{"compound": "monoclinic Co₂Ni₅", "space_group": "C2/c", "method": "r²SCAN", "atomic volume [Å3/atom]": 10.6}
{"compound": "triclinic CsMgFe₂I₈", "space_group": "P1", "method": "r2SCAN+U+rVV10", "atomic volume [Å3/atom]": 38.9}
{"compound": "Cs2NaEuF6", "space_group": "Fm-3m", "method": "r²SCAN", "atomic volume [Å3/atom]": 18.9}
{"compound": "trigonal Ca₃Au₈Bi", "space_group": "P3m1", "method": "r²SCAN", "atomic volume [Å3/atom]": 21.3}